{"compound": "K2Mg2BiSb", "space_group": "P4mm, #99", "method": "r²SCAN", "density ρ [g/cc]": 3.87, "energy relative to competing phases [meV per atom]": 2, "cohesive energy (E_coh) [eV/atom]": 2.35}
{"compound": "NbPdBe7", "space_group": "R-3m, #166", "method": "r2SCAN+rVV10", "density ρ [g/cc]": 5.05, "energy relative to competing phases [meV per atom]": 32, "cohesive energy (E_coh) [eV/atom]": 4.54, "density of states at the Fermi level [per eV per atom]": 0.37}
{"compound": "TiRe2B4", "space_group": "Immm, #71", "method": "r²SCAN", "density ρ [g/cc]": 11.85, "energy relative to competing phases [meV per atom]": 134, "cohesive energy (E_coh) [eV/atom]": 6.91, "density of states at the Fermi level [per eV per atom]": 0.28}
{"compound": "Au2GeP3", "space_group": "P2/c, #13", "method": "r²SCAN", "density ρ [g/cc]": 8.01, "energy relative to competing phases [meV per atom]": 32, "cohesive energy (E_coh) [eV/atom]": 3.61, "density of states at the Fermi level [per eV per atom]": 0.29}